Calculated properties

- zinc telluride: PBEsol, with HSE06's band energies hole transport relaxation time τ_h 42 fs, hole mobility μ_h along the most favorable axis, calculated with full matrix elements 150 cm²/(V s), magnitude of the Seebeck coefficient at a hole concentration of 10¹⁸ cm⁻³ in that model 420 μV K⁻¹, HSE06 valence-band density-of-states mass 0.72 mₑ, electron weighted mobility μ_w (mobility × DOS mass^(3/2)) 50 cm²/(V s), μ(m*_DOS/m_0)^(3/2) for holes 96 cm²/(V s)
- zinc selenide: PBEsol, with HSE06's band energies hole transport relaxation time τ_h 31 fs, hole mobility μ_h along the most favorable axis, calculated with full matrix elements 81 cm²/(V s), magnitude of the Seebeck coefficient at a hole concentration of 10¹⁸ cm⁻³ in that model 450 μV K⁻¹, HSE06 valence-band density-of-states mass 0.99 mₑ, electron weighted mobility μ_w (mobility × DOS mass^(3/2)) 37 cm²/(V s), μ(m*_DOS/m_0)^(3/2) for holes 81 cm²/(V s)